DFT results

Task: estimate the r2SCAN meta-GGA result for the 197Au Mössbauer spectrum of LuAuSn [No. 216].
Answer: electric quadrupole splitting at the gold nucleus 0.00 mm/s

Task: estimate the r2SCAN meta-GGA result for MnNiAs [Pnma].
Answer: plasma frequency 2.97 eV, Fermi-surface rms average of v_F 4.42 ×10⁵ m/s, ρλ 27.0 ×10⁻¹⁶ Ω m², minimum plasma energy ħω_p 2.26 eV, highest plasma frequency ω_p in any direction 3.65 eV and resistivity scaling figure of merit ρλ for the best axis 18.9 ×10⁻¹⁶ Ω m²

Q: What does r2SCAN+rVV10 give for C₁₆H₁₃NO₂ [No. 2]?
A: The m*_DOS (electrons) is 5.3 m₀, the effective DOS N_c (T = 300 K) is 3e+20 per cm³, the energy separation between the two lowest conduction bands is 0.20 eV, the valence-band hole effective mass is 6.4 m₀, the hole density-of-states effective mass is 5.6 m₀ and the N_v at room temperature is 3.4e+20 per cm³.

Task: estimate the r2SCAN meta-GGA result for LuNiGe2 [Cmcm].
Answer: interband part of Im ε(ω) at a photon energy of 0.5 eV 40, interband part of Im ε(ω) at a photon energy of 0.75 eV 39, interband part of Im ε(ω) at a photon energy of 1 eV 31, interband part of Im ε(ω) at a photon energy of 1.25 eV 22, interband part of Im ε(ω) at a photon energy of 1.5 eV 18 and interband part of Im ε(ω) at a photon energy of 2 eV 16

Task: estimate the r2SCAN meta-GGA result for Y₂ZrIr₃ [No. 194].
Answer: reflectivity for light of wavelength 450 nm 49 %, reflectivity for light of wavelength 550 nm 53 %, reflectivity for light of wavelength 633 nm 57 % and reflectivity for light of wavelength 650 nm 58 %

Task: estimate the r2SCAN meta-GGA result for Ba₂ZnGa₂ [No. 71].
Answer: 5d-projected local density of states at the Fermi level per eV per barium atom 0.64, 3d-projected local density of states at the Fermi level per eV per zinc atom 0.012, 4s-projected local density of states at the Fermi level per eV per gallium atom 0.017 and 4p-projected local density of states at the Fermi level per eV per gallium atom 0.57

Task: estimate the r2SCAN+SOC result for olivine-type Lu₂ZnS₄.
Answer: electronic band gap at the r2SCAN+SOC level 2.66 eV
Experimentally, it has a band gap of 3.7 eV (olivine type).

Q: What does r2SCAN+rVV10 give for Ba₅IrBi₂ [No. 62]?
A: The n(Ba 5p) per atom summed over filled states is 6.0, the Ba 5p-band center vs. E_F (occupied states) is -14.11 eV, the n(Ir 5d) per atom summed over filled states is 8.8, the Ir 5d-band center vs. E_F (occupied states) is -1.99 eV, the n(Bi 6s) per atom summed over filled states is 1.8 and the Bi 6s-band center vs. E_F (occupied states) is -10.17 eV.

Task: estimate the r2SCAN meta-GGA result for Sb₄O₇ [No. 2].
Answer: effective mass m_n* for electrons 19° away from the c axis 0.80 m₀, m_e* at 21° from [111̄] 0.89 m₀ and CB effective mass m_e* at 15° from the a* direction 1.6 m₀

Q: What does r2SCAN+rVV10 give for LaSiTe₃ [No. 14]?
A: The E above hull is 1 meV atom⁻¹, the cohesive energy of the solid is 4.33 eV per atom, the density is 5.69 g/cm3 and the SOC-corrected formation energy is -1.008 eV per atom.

Q: What does r2SCAN meta-GGA give for YSc₃Pt₂ [No. 26]?
A: The bulk elastic modulus is 93 GPa.

Task: estimate the r2SCAN meta-GGA result for Li7Sr2CuN4 [Imm2].
Answer: electron effective mass along the a axis 0.20 m₀ and m_e*[010] 0.34 m₀

Q: What does r2SCAN shifted to the HSE06 gap give for SrAs₂O₆ [No. 162]?
A: The long-wavelength index of refraction is 1.79, the high-frequency relative permittivity is 3.21, the refractive index at a wavelength of 589 nm is 1.81, the static electronic birefringence is 0.039, the birefringence (λ = 589 nm) is 0.042 and the V_d is 56.

Task: estimate the r2SCAN+rVV10 result for NaAgTiCl₆ [No. 149].
Answer: distance between the nearest titanium and chlorine atoms 2.36 Å, distance between the nearest silver and chlorine atoms 2.70 Å and distance between the nearest sodium and chlorine atoms 2.80 Å

Task: estimate the r2SCAN meta-GGA result for La₂YNi₂ [No. 65].
Answer: Re(ε) at 633 nm -4.5 and imaginary permittivity ε″ at 633 nm 21

Task: estimate the r2SCAN+SOC result for BaTh(PO₄)₂ [No. 5].
Answer: electronic band gap at the r2SCAN+SOC level 5.47 eV

Task: estimate the r2SCAN meta-GGA result for HfCo4Si2 [P42/mnm].
Answer: zz component of the Hf electric-field-gradient tensor in its principal axis system 10.2 ×10²¹ V/m², asymmetry parameter of the electric field gradient at Hf 0.11, magnitude of the Hf quadrupole coupling constant 835 MHz, frequency of the uppermost Hf NQR line 179 MHz, zz component of the Co electric-field-gradient tensor in its principal axis system -1.71 ×10²¹ V/m² and asymmetry parameter of the electric field gradient at Co 0.04

Q: What does r2SCAN meta-GGA give for LaV3O9 [P21/m]?
A: The n(O 2p) per atom summed over filled states is 4.7 and the occupied O 2p band center relative to the valence band maximum is -2.20 eV.

Task: estimate the HSE06 hybrid DFT result for Mg₃₀NbVO₃₂ [No. 123].
Answer: largest magnitude of the magnetisation integrated over one V-centred atomic sphere 2.23 μB and largest magnitude of the magnetisation integrated over one Nb-centred atomic sphere 1.44 μB

Q: What does r2SCAN meta-GGA give for Ti6MoAl3 [P21/m]?
A: The largest magnetic moment from the spin density integrated over an atomic sphere is 1.03 μB.

Task: estimate the r2SCAN+U result for Rb₂KUCl₆ [No. 12].
Answer: ΔE to next VB (same spin) 0.00 eV

Task: estimate the r2SCAN meta-GGA result for PdCu4Au [P21/m].
Answer: average interband ε₂ between 800 and 2500 nm 29

Q: What does r2SCAN meta-GGA give for Sr₂Zn₄In₃Ge [No. 115]?
A: The magnitude of the Ge quadrupole coupling constant is 41.2 MHz and the frequency of the uppermost Ge NQR line is 6.87 MHz.

Q: What does r2SCAN meta-GGA give for Nb₃Al₃N [No. 227]?
A: The mean Bader charge on niobium atoms is 0.75 e, the mean Bader charge on aluminum atoms is -0.18 e and the mean Bader charge on nitrogen atoms is -1.71 e.